Calculated properties

r2SCAN-D4//ωB97X-D3(BJ) gives the gas-phase EI fragmentation Li(OH) + e⁻ → [OH]⁺ + Li + 2e⁻ (remark: not checked against measurements) a thermochemical threshold at 0 K of 17.16 eV.
ωB97M-V//ωB97X-D3(BJ) predicts that gas-phase SH⁺ formation via e⁻ + HSCH2CH2SH → CH2CH2SH + SH⁺ + 2e⁻ (parent molecule: 1,2-ethanedithiol) (remark: not checked against measurements) has a thermochemical threshold at 0 K of 13.53 eV.
B2GP-PLYP-D3(BJ)//ωB97X-D3(BJ) predicts that the gas-phase ion-pair formation e⁻ + SiMe2Et → SiMeEt⁺ + CH3⁻ + e⁻ (remark: not checked against measurements) has a thermochemical threshold at 0 K of 10.25 eV.
B2GP-PLYP-D3(BJ)//ωB97X-D3(BJ) gives dissociative electron capture by PCl yielding P⁻ + Cl in the gas phase (remark: not checked against measurements) a thermochemical threshold at 0 K of 2.61 eV.
B2GP-PLYP-D3(BJ)//ωB97X-D3(BJ) predicts that the gas-phase ion-pair formation e⁻ + GeCl3(OSiMe3) → GeCl2(OSiMe3)⁺ + Cl⁻ + e⁻ (remark: not checked against measurements) has a thermochemical threshold at 0 K of 8.08 eV.
PBE0-D3(BJ)//ωB97X-D3(BJ) gives the gas-phase dissociative electron attachment e⁻ + AlCl2(StBu) → AlCl(StBu) + Cl⁻ (remark: not checked against measurements) a thermochemical threshold at 0 K of 1.33 eV.
B2GP-PLYP-D3(BJ)//ωB97X-D3(BJ) gives the gas-phase dissociative electron attachment e⁻ + CoBr(CO) → Co(CO) + Br⁻ (remark: not checked against measurements) a thermochemical threshold at 0 K of 1.12 eV.
ωB97M-V//ωB97X-D3(BJ) gives the gas-phase dissociative ionization e⁻ + Ru(CO)3(tBu-dad) → Ru(CO)3 + tBu-dad⁺ + 2 e⁻ (tBu-dad: 1,4-di-tert-butyl-1,4-diazabutadiene) (remark: not checked against measurements) a thermochemical threshold at 0 K of 10.78 eV.
r2SCAN-D4//ωB97X-D3(BJ) predicts that the process SF5(g) + e⁻ → SF4(g) + F⁺(g) + 2e⁻ (remark: not checked against measurements) has a thermochemical threshold at 0 K of 19.53 eV.
CCSD(T)//ωB97X-D3(BJ) gives the process CFBr2I(g) + e⁻ → CFBrI(g) + Br⁺(g) + 2e⁻ a thermochemical threshold at 0 K of 14.14 eV.
B2GP-PLYP-D3(BJ)//ωB97X-D3(BJ) gives the gas-phase dissociative ionization e⁻ + AlH2Me → AlH2 + CH3⁺ + 2 e⁻ (remark: not checked against measurements) a thermochemical threshold at 0 K of 13.20 eV.
B2GP-PLYP-D3(BJ)//ωB97X-D3(BJ) gives the TeF⁻ + F dissociation channel of electron attachment to an isolated TeF2 molecule (remark: not checked against measurements) a thermochemical threshold at 0 K of 1.51 eV.
B2GP-PLYP-D3(BJ)//ωB97X-D3(BJ) predicts that the F⁻ + Ga channel in DEA to gaseous GaF (remark: not checked against measurements) has a thermochemical threshold at 0 K of 2.63 eV.
CCSD(T)//ωB97X-D3(BJ) predicts that the gas-phase dissociative ionization e⁻ + InMe → In⁺ + CH3 + 2 e⁻ (remark: not checked against measurements) has a thermochemical threshold at 0 K of 7.95 eV.
r2SCAN-D4//ωB97X-D3(BJ) predicts that dissociative ionization of gas-phase NiClBr by electron impact to give NiBr⁺ + Cl + 2e⁻ (remark: not checked against measurements; a ground state's spin is unsure) has a thermochemical threshold at 0 K of 12.78 eV.
ωB97M-V//ωB97X-D3(BJ) gives the process MoOBr3(g) + e⁻ → MoBr3(g) + O⁺(g) + 2e⁻ (remark: not checked against measurements) a thermochemical threshold at 0 K of 19.63 eV.
CCSD(T)//ωB97X-D3(BJ) predicts that the SeOF⁻ + F dissociation channel of electron attachment to an isolated SeOF2 molecule (remark: not checked against measurements) has a thermochemical threshold at 0 K of 1.99 eV.
r2SCAN-D4//ωB97X-D3(BJ) gives the gas-phase dissociative electron attachment e⁻ + LaCl2(OiPr) → LaCl2⁻ + OiPr (remark: not checked against measurements) a thermochemical threshold at 0 K of 3.63 eV.
PBE0-D3(BJ)//ωB97X-D3(BJ) gives the gas-phase dissociative ionization e⁻ + MgCp(NCO) → Mg(NCO)⁺ + Cp + 2 e⁻ (remark: not checked against measurements) a thermochemical threshold at 0 K of 11.37 eV.
ωB97M-V//ωB97X-D3(BJ) gives the gas-phase dissociative electron attachment e⁻ + Ge(O)Me → GeO⁻ + CH3 (remark: not checked against measurements) a thermochemical threshold at 0 K of 0.31 eV.
ωB97M-V//ωB97X-D3(BJ) predicts that the gas-phase ion-pair formation e⁻ + WO2Cl → WOCl⁺ + O⁻ + e⁻ (remark: not checked against measurements) has a thermochemical threshold at 0 K of 14.05 eV.
r2SCAN-D4//ωB97X-D3(BJ) predicts that the gas-phase dissociative ionization e⁻ + Sc(SiH3)3 → Sc(SiH3)2 + SiH3⁺ + 2 e⁻ (remark: not checked against measurements; an electronic state is unsure) has a thermochemical threshold at 0 K of 10.52 eV.
ωB97M-V//ωB97X-D3(BJ) gives dissociative electron attachment to gas-phase TaO2Br yielding O⁻ and TaOBr (remark: not checked against measurements; a ground state's spin is unsure) a thermochemical threshold at 0 K of 5.44 eV.
r2SCAN-D4//ωB97X-D3(BJ) gives the gas-phase ion-pair formation e⁻ + VO2Br → VO2⁺ + Br⁻ + e⁻ (remark: not checked against measurements) a thermochemical threshold at 0 K of 9.09 eV.
ωB97M-V//ωB97X-D3(BJ) gives gas-phase CO⁺ formation via e⁻ + FeF2(CO)2 → FeF2(CO) + CO⁺ + 2e⁻ (remark: not checked against measurements) a thermochemical threshold at 0 K of 14.65 eV.
PBE0-D3(BJ)//ωB97X-D3(BJ) predicts that the gas-phase dissociative ionization e⁻ + FeBr2(CO)4 → FeBr(CO)4 + Br⁺ + 2 e⁻ (remark: not checked against measurements; the double hybrid and the other functionals disagree) has a thermochemical threshold at 0 K of 13.74 eV.
PBE0-D3(BJ)//ωB97X-D3(BJ) gives the gas-phase dissociative ionization e⁻ + MoO2(NEt2) → MoO2⁺ + NEt2 + 2 e⁻ (remark: not checked against measurements) a thermochemical threshold at 0 K of 12.48 eV.
PBE0-D3(BJ)//ωB97X-D3(BJ) gives dissociative electron attachment to gas-phase TiCl(NH3) yielding Cl⁻ and Ti(NH3) (remark: not checked against measurements; a ground state's spin is unsure) a thermochemical threshold at 0 K of 1.51 eV.
r2SCAN-D4//ωB97X-D3(BJ) gives the gas-phase dissociative electron attachment e⁻ + RuClBr2 → RuClBr + Br⁻ (remark: not checked against measurements) a thermochemical threshold at 0 K of -0.96 eV.
PBE0-D3(BJ)//ωB97X-D3(BJ) predicts that the gas-phase dissociative ionization e⁻ + PtBr(CO) → PtBr + CO⁺ + 2 e⁻ (remark: not checked against measurements) has a thermochemical threshold at 0 K of 16.74 eV.
PBE0-D3(BJ)//ωB97X-D3(BJ) predicts that the gas-phase ion-pair formation e⁻ + BH2(OEt) → BH(OEt)⁺ + H⁻ + e⁻ (remark: not checked against measurements) has a thermochemical threshold at 0 K of 9.95 eV.
B2GP-PLYP-D3(BJ)//ωB97X-D3(BJ) gives the gas-phase ion-pair formation e⁻ + HfCl2(NMe2) → HfCl2⁺ + NMe2⁻ + e⁻ (remark: not checked against measurements) a thermochemical threshold at 0 K of 11.22 eV.